Calculated properties

binary-encounter-Bethe (BEB) theory on G0W0 levels//ωB97X-D3(BJ) gives gaseous TeF2 (name: tellurium difluoride) (remark: not checked against measurements) a Maxwellian-averaged ionization rate coefficient at an electron temperature of 2 eV of 2.5e-16 m³/s, a Maxwellian-averaged ionization rate coefficient at an electron temperature of 3 eV of 1.7e-15 m³/s, a Maxwellian-averaged ionization rate coefficient at an electron temperature of 5 eV of 9.3e-15 m³/s and a Maxwellian-averaged ionization rate coefficient at an electron temperature of 10 eV of 4.6e-14 m³/s. PBEsol gives Cl randomly substituted for Ru in ruthenium in P63/mmc, no. 194 (3.1 defects per 100 lattice sites) a minimum Cl–Cl nearest-neighbor distance of 2.75 Å, a closest Cl···Ru contact of 2.28 Å and a minimum Ru–Ru nearest-neighbor distance of 2.52 Å. r2SCAN gives an O atom (bonded to 2 In, 1 Ga and 1 Zn; to 1 In, 1 Ga and 1 Zn without the defect; 2.90 Å from the defect) at interstitial H (charge -1; as H on metal; nearest metals Ga at 1.6 Å, Zn at 1.9 Å, Zn at 3.1 Å, In at 3.2 Å and In at 3.3 Å) in amorphous phase of In-Ga-Zn-O with 2:1:3 cation stoichiometry (remark: such values missed their lab check; a learned potential made the glass; usually not the lowest form at this charge; includes a lasting rearrangement of the glass) a NQCC C_Q for ¹⁷O of 2.00 MHz and an asymmetry parameter of the nuclear quadrupole interaction of 0.51. optB88-vdW//rev-vdW-DF2 gives CH3NHCH on Co/Si-terminated CoSi2(110) (remark: the same calculation in rev-vdW-DF2 missed its lab check) a formation energy E_f with respect to gaseous CH4, NH3 and H2 of 1.43 eV. PBEsol on r²SCAN geometries gives an La atom dissolved interstitially in amorphous TiN (relaxation started from the biggest holes in the network, averaged over sites) (remark: not checked against measurements; a learned potential made the glass; an estimate, as the glass settled further at some sites) a solution energy with bulk lanthanum as the reference state of 0.13 eV. r²SCAN-D4//ωB97X-D3(BJ) predicts that the reactant complex of the gas-phase addition WOF4 + HF → W(OH)F5 (singlet) (remark: not checked against measurements) has an enthalpy minus the summed enthalpies of the isolated reactants, all at 298 K of -40.4 kJ/mol. PBEsol predicts that diffusion of the pair of substitutional Si and a vacancy on Ni sites along the Σ7 (321)[-111] symmetric tilt grain boundary in CsCl-type NiAl (remark: not checked against measurements; the defect's lowest form includes an antisite, and might come apart) has an E_seg relative to the same defect in bulk NiAl (negative = bound) of -1.20 eV. r2SCAN gives an O atom (bonded to 4 In; 3.84 Å from the defect) at interstitial H (charge +1; as a hydroxyl; nearest metals In at 2.6 Å, In at 2.6 Å, In at 2.6 Å, In at 2.8 Å and In at 3.2 Å) in amorphous In-Ga oxide (In:Ga = 3:1) (remark: such values missed their lab check; a learned potential made the glass; includes a lasting rearrangement of the glass; the sign means little, as η is near 1) a NQCC C_Q for ¹⁷O of 3.39 MHz and an asymmetry parameter of the nuclear quadrupole interaction of 0.96. HSE06 + one-dimensional multiphonon theory gives a carbon monovacancy (V(C)) in 3C-silicon carbide (spin magnetic moments of 1 and 0 μB in charge states +1 and 0, respectively) (remark: such values missed their lab check badly, and real capture can be far faster) a hole-capture cross section of the 0 charge state at 300 K, direct multiphonon process of 3.9e-19 cm², a hole-capture cross section of the 0 charge state at 150 K, direct multiphonon process of 1.6e-19 cm², a hole-capture cross section of the 0 charge state at 450 K, direct multiphonon process of 1.2e-18 cm², a Cp (300 K, direct multiphonon capture, defect charge q = 0 before capture) of 3.5e-12 cm³/s and an activation energy of the hole capture cross section near 300 K for charge state 0 of 0.06 eV. PBEsol ΔSCF on r²SCAN+rVV10 geometries predicts that a surface Si atom (bonded to Cl and 2 Ge, and to O of the adsorbate; 1.7 Å below the adsorbate-free surface's top heavy atom) beside reacted N2O (split into N2 (with no bond to the surface) and O (on Si)) on Si0.5Ge0.5(100)-(2×1), with one Cl on each dimer atom (coverage 0.82 per nm²) (remark: one random arrangement of the alloy; other products may be lower) has an EB(Si 2p3/2) (adsorbate-free surface E_vac = 0, calibrated to one experimental line) of 106.77 eV and a ΔBE(Si 2p3/2) vs. the substrate peak of 1.41 eV. r²SCAN on r²SCAN+rVV10 geometries gives a surface Ga atom (bonded to 5 O, and to O of the adsorbate; 1.7 Å below the adsorbate-free surface's top heavy atom) beside the adsorbed product of the step O-Sn(NMe2)3* + H2O → O-Sn(NMe2)2(OH)* + HNMe2 (earlier: Sn(NMe2)4 binds at O-H and loses NMe2 as HNMe2) on hydroxylated β-Ga2O3(010) surface with 5.8 terminal and 5.8 bridging OH groups per nm² (θ = 0.73 nm⁻²) (remark: the product may have lower forms) a Ga Bader charge (ground state) of 2.01 e and a q_Bader(Ga) with the core hole (hole charge included) of 2.42 e. r2SCAN predicts that the tantalum–vacancy complex (Ta(Zr)–V(O)) in m-zirconia (global-minimum configuration found for each charge state) (remark: not checked against measurements) has a relaxation volume in charge state +1 with the Fermi level at the valence band maximum of -5.9 Å3, a charge-state +1 relaxation volume, Fermi level pinned to the conduction band edge of -5.8 Å3, a gradient of formation energy against tensile biaxial strain, (001) plane, charge +1, p-type limit (EF at VBM) of 87 meV/% and a dE_f/dε (uniaxial stress ∥ [100], tensile ε > 0, q = +1, EF = E_VBM) of 54 meV/%. r2SCAN gives Be on In's site next to N on P's site in zinc-blende InP in F-43m (in its lowest form at each charge) (remark: the pair may not be bound) a relaxation volume in charge state -1 with the Fermi level at the valence band maximum of -50.6 Å3, a charge-state -1 relaxation volume, Fermi level pinned to the conduction band edge of -64.3 Å3, a gradient of formation energy against tensile biaxial strain, (001) plane, charge -1, p-type limit (EF at VBM) of 196 meV/%, a strain derivative of the defect formation energy for uniaxial stress along [110] (tensile strain positive), charge state -1, EF at the VBM, minimum over defect orientations of 86 meV/% and a maximum strain derivative of the defect formation energy over orientations, uniaxial tension along [110], charge state -1, Fermi level at the VBM of 108 meV/%. LAK on r²SCAN geometries predicts that an O atom (bonded to 1 In and 3 Ga; to 3 Ga without the defect; 3.55 Å from the defect) at an O vacancy (charge 0; the missing O was bonded to 1 In and 2 Ga; nearest metals Ga at 1.7 Å, In at 1.8 Å, Ga at 2.4 Å, Ga at 3.4 Å and Ga at 3.4 Å) in a-In-Ga-O (cation ratio In:Ga = 1:2) (remark: such values missed their lab check; a learned potential made the glass; it may ionize in a larger cell) has a NQCC C_Q for ¹⁷O of 2.09 MHz. optB88-vdW//rev-vdW-DF2 gives Al(dmap)Cl2 adsorbed on Al/Cu-terminated θ-CuAl2(101) (dmap: 1-dimethylamino-2-propoxide) (remark: the same calculation in rev-vdW-DF2 missed its lab check on binding energies) a ΔG_ads (harmonic approximation, 200 °C, 10 Pa) of -0.37 eV, a ΔG_ads (harmonic approximation, 300 °C, 10 Pa) of -0.09 eV and a ΔG_ads (harmonic approximation, 400 °C, 10 Pa) of 0.19 eV. r2SCAN gives dissolved W in Au in Fm-3m (remark: this method missed its lab check on differences between solutes) an activation energy for vacancy-mediated diffusion at equilibrium, referenced to the most stable site of 1.83 eV. r2SCAN gives titanium aluminide in P4/mmm, no. 123 (L1_0 structure, (110) plane stretched equally in both in-plane directions, free to relax along its normal) (remark: past the first instability in r2SCAN) a stored elastic energy when biaxially strained by 18% of 551.7 meV per atom, a stored elastic energy when biaxially strained by 20% of 651.6 meV per atom, a stored elastic energy when biaxially strained by 22% of 753.9 meV per atom, a stored elastic energy when biaxially strained by 24% of 857.1 meV per atom and a stored elastic energy when biaxially strained by 26% of 959.9 meV per atom. RPBE on rescaled r²SCAN geometries gives a free-standing [2-1-10] nanowire (d = 0.6 nm) of Al3Ir in P63/mmc, no. 194 (Al6Ir2 per period, 8 atoms in total) (remark: not checked against measurements) a per-atom excess energy E_exc vs. bulk (0 K) of 1.066 eV atom⁻¹ and an excess energy normalized by the nominal surface area at 0 K of 1.65 J m⁻². r²SCAN on r²SCAN+rVV10 geometries predicts that a surface In atom (bonded to 5 O, and to F of the adsorbate; 1.4 Å below the adsorbate-free surface's top heavy atom; one of 2 alike) beside reacted MoF6 (split into F5MoO (with O from the slab, on In) and F (on In)) on hydroxylated (111) surface of bixbyite-type In2O3 with a bridging OH coverage of 3.4 nm⁻² (θ = 0.56 nm⁻²) (remark: other products may be lower) has an In Bader charge (ground state) of 1.99 e, a q_Bader(In) with the core hole (hole charge included) of 2.43 e and an initial-state In 3d5/2 CLS range over like atoms (max − min) of 0.25 eV. ωB97X-D3(BJ) gives the vapor-phase protonolysis of Ti(CH3CH(CH3)O)4 with N2H4, yielding Ti(CH3CH(CH3)O)3(NH2NH) + CH3CH(CH3)OH a ΔS_rxn at 298 K and 1 bar of 10.7 J/(mol K) and a zero-point vibrational energy contribution to the heat of reaction of -1.7 kJ/mol. harmonic transition-state theory on RPBE//rev-vdW-DF2 predicts that the surface reaction CH2CH(CH)O_ads → CHCH(CH)O_ads + H_ads on single-crystal Ir(100) has a log10 of the forward rate constant in s⁻¹ at 200 °C of 7.8, a log10 of the forward rate constant in s⁻¹ at 300 °C of 8.8, a log10 of the forward rate constant in s⁻¹ at 400 °C of 9.5 and a log10 of the site-normalized backward rate constant in s⁻¹ at unit coverages, 300 °C of 6.6. PBEsol predicts that anatase TiO2 with 1 Gd for Ti and 1 F for O in 16 formula units (lowest arrangement found, stress-free) (remark: the same calculation in r2SCAN+rVV10 missed its lab check; the rutile cell can't hold a distortion that may lower it; these methods wrongly put other TiO2 phases below rutile) has an energy with the rutile phase taken as zero of -67.0 meV per formula unit. r²SCAN ΔSCF on r²SCAN+rVV10 geometries predicts that a surface O atom (bonded to Si, and to Co of the adsorbate; 0.3 Å below the adsorbate-free surface's top heavy atom) beside the adsorbed product of the step O-Co(C5H5)* + HCOOH → O-Co(O2CH)* + CpH (earlier: CoCp2 binds at O-H and loses Cp as CpH) on α-cristobalite SiO2(101) with 4.9 Q³ silanols/nm² (θ = 0.61 nm⁻²) (remark: its lab check passed, but had no case like this; the product may have lower forms) has an EB(O 1s) (adsorbate-free surface E_vac = 0, calibrated to one experimental line) of 536.21 eV, a ΔBE(O 1s) vs. the substrate peak of -1.76 eV, an O 1s initial-state shift vs. the substrate line of -1.22 eV and a core-hole screening contribution to the O 1s BE shift relative to the substrate signal of -0.54 eV. RPBE//rev-vdW-DF2 gives the surface reaction SiH3CH3(a) → CH3(a) + SiH3(a) on Si-terminated TaSi2(10-12) with Br preadsorbed at 7.9 atoms nm⁻² (slab cell with a surface area of 1.53 nm²) (remark: the surface itself rearranges; an adsorbed state may be short-lived; the layer has a lower arrangement that the search missed; the layer rearranges into a higher form than its reference, and a lower one may exist; may include a further rebuilding of the surface) a reverse barrier referenced to the products adsorbed separately of 2.28 eV. r2SCAN predicts that vacancy-mediated beryllium diffusion in aluminum in Fm-3m, no. 225 (occupying the Al lattice site, associated with a missing Al atom) (remark: this method missed its lab check on differences between solutes) has an Ea for diffusion, equilibrium cv of 1.33 eV and a Q at fixed vacancy concentration of 0.59 eV. ωB97M-V/SMD//B3LYP-D4 with 12 explicit outer waters predicts that [La(C2H5O7P2)(H2O)5]⁰(aq) (dodecahedral, singlet, ligand bound by 3 phosphoryl O, protonated at alcohol O and phosphoryl O; ligand, in any protonation state: 1-hydroxyethane-1,1-diphosphonate) has a total outer-water charge (IAO) of -0.04 e. HSE06 on r²SCAN geometries predicts that a Zn atom (bonded to 4 O; 3.35 Å from the defect) at interstitial H (charge +1; as a hydroxyl; nearest metals In at 2.5 Å, Zn at 2.5 Å, Zn at 2.5 Å, Ga at 2.8 Å and Zn at 3.1 Å) in a-InGaZnO4 (remark: such values missed their lab check; a learned potential made the glass) has an electric quadrupole interaction constant C_Q(⁶⁷Zn) of -31.1 MHz. rev-vdW-DF2 predicts that HCl adsorbed on Al/Co-terminated CoAl(110) precovered with 6.6 H per nm² (0.91 nm² cell) has an internal Cl-H bond length of the adsorbate of 1.33 Å. LAK on r²SCAN geometries gives GaAlAs2 (P-4m2) doped with carbon to 6.8×10²⁰ cm⁻³ (6.25% of the aluminum sites) (non-SOC calculation, ordered alloy host at its undoped r2SCAN lattice constants, periodic neutral impurity array) (remark: not checked against measurements) a calculated change in Eg with doping (host-like valence edge to host-like conduction edge) of -0.068 eV. binary-encounter-Bethe (BEB) theory on G0W0 levels//ωB97X-D3(BJ) gives gaseous GaFI (name: fluoroiodogallium) (remark: this method missed its lab check) a maximum total electron ionization cross section σ_max of 9.37 Å². binary-encounter-Bethe (BEB) theory on G0W0 levels//ωB97X-D3(BJ) gives gaseous Zr(OEt)4 (name: tetraethoxozirconium) (remark: not checked against measurements) a Maxwellian-averaged ionization rate coefficient at an electron temperature of 2 eV of 7.5e-16 m³/s, a Maxwellian-averaged ionization rate coefficient at an electron temperature of 3 eV of 6.4e-15 m³/s, a Maxwellian-averaged ionization rate coefficient at an electron temperature of 5 eV of 4.4e-14 m³/s and a Maxwellian-averaged ionization rate coefficient at an electron temperature of 10 eV of 2.4e-13 m³/s. r2SCAN predicts that phosphorus in an interstitial position (P(i)) in vanadium disilicide in P6222, no. 180 (ground-state configuration, P adjacent to 4 Si and 4 V) (remark: rough, from a coarse k-mesh) has a trace of the relaxation volume tensor of 18.0 Å3.